First-principles data

Crystal & Space group & System & Functional & Remark & Result \\
\hline
In1 Si2 Sr1 Zn1 & Imm2 & - & N12 & - & DOS near EF (about ±0.2 eV) 0.237 states/eV per atom \\
Al1 Cu1 Mo1 & Fmmm & - & r2SCAN meta-GGA & - & DOS near EF (about ±0.2 eV) 0.453 states/eV per atom; isotropically averaged Drude plasma energy 3.893 eV; directionally averaged resistivity–mean free path product 15.30 10⁻¹⁶ Ω m² \\
Al1 Zr5 & Cmmm & - & SOGGA11 & doubtful: the average over energy may be far from the value at the Fermi level itself, and can even change the other way & DOS near EF (about ±0.2 eV) 1.140 states/eV per atom \\
Na2 Ni1 O4 Zn1 & P2/m & +2.4% uniaxial strain along [100] & DFT (PBEsol) & - & DOS near EF (about ±0.2 eV) 0.343 states/eV per atom; strain energy 3.002 meV/atom; applied uniaxial stress (σ > 0 for tension) 3.985 GPa \\
delafossite PdCoO₂ & - & - & LAK & - & DOS near EF (about ±0.2 eV) 0.125 states/eV per atom \\
Nb1 Pt3 & P4/mmm & - & HSE06 hybrid DFT & - & DOS near EF (about ±0.2 eV) 0.534 states/eV per atom; mean Fermi speed 7.888 10⁵ m/s \\
ScZr3 & Pmm2 & on the lattice of YZr3 & LDA (VWN) & doubtful: the average over energy may be far from the value at the Fermi level itself, and can even change the other way & DOS near EF (about ±0.2 eV) 1.048 states/eV per atom; mean Fermi speed 2.322 10⁵ m/s \\
Pd3 Ti5 & P4/mmm & - & r2SCAN meta-GGA & - & DOS near EF (about ±0.2 eV) 0.766 states/eV per atom \\
TaO (tantalum monoxide) & P4/nmm & +2.4% uniaxial strain along [001], other dimensions held & r2SCAN meta-GGA & - & DOS near EF (about ±0.2 eV) 0.650 states/eV per atom; mean Fermi speed 3.851 10⁵ m/s \\
VIr3 & Pm-3m & - & TPSS & - & DOS near EF (about ±0.2 eV) 0.518 states/eV per atom; mean Fermi speed 4.893 10⁵ m/s \\
Ag1 Hf2 Ni1 & Amm2 & - & r2SCAN+rVV10 & - & DOS near EF (about ±0.2 eV) 0.994 states/eV per atom; mean Fermi speed 2.445 10⁵ m/s \\
Hf4 Zr1 & I4/m & on the lattice of Sc4Zr & r2SCAN meta-GGA & - & DOS near EF (about ±0.2 eV) 1.399 states/eV per atom; isotropically averaged Drude plasma energy 4.359 eV; ħω_p,ab 4.512 eV; c-axis Drude plasma frequency 4.035 eV; directionally averaged resistivity–mean free path product 10.07 10⁻¹⁶ Ω m²; ρλ figure of merit for basal-plane transport 9.529 10⁻¹⁶ Ω m² \\
Ru3 Ta1 & P6₃/mmc & - & mBEEF & - & DOS near EF (about ±0.2 eV) 1.190 states/eV per atom \\
Mo1 Nb1 & Fd3̄m & - & r2SCAN meta-GGA & - & DOS near EF (about ±0.2 eV) 0.630 states/eV per atom; mean Fermi speed 7.800 10⁵ m/s; isotropically averaged Drude plasma energy 8.296 eV; directionally averaged resistivity–mean free path product 6.443 10⁻¹⁶ Ω m² \\
Te & Pm-3m & at 4.5 GPa & LDA (VWN) & - & DOS near EF (about ±0.2 eV) 0.518 states/eV per atom; mean Fermi speed 16.59 10⁵ m/s; isotropically averaged Drude plasma energy 11.40 eV; directionally averaged resistivity–mean free path product 6.301 10⁻¹⁶ Ω m² \\
Be3 Hg1 Se3 Te1 & P3m1 & - & r2SCAN+rVV10 & - & DOS near EF (about ±0.2 eV) 0.344 states/eV per atom \\